formula & case & theory & mean bond length from Ta to the ligand's phosphoryl O [Å] & mean bond length from Ta to hydroxide [Å] & mean bond length from Ta to water [Å] & number of hydrogen bonds donated to the outer waters & number of hydrogen bonds accepted from the outer waters \\
\hline
aqueous [Ta(HPO4)(OH)4(H2O)]⁻ & octahedral, singlet, ligand bound by 1 phosphoryl O, protonated at phosphoryl O; ligand, in any protonation state: phosphate & B3LYP-D4/C-PCM with 12 explicit outer waters & 2.032 & 1.953 & 2.307 & 4 & 8 \\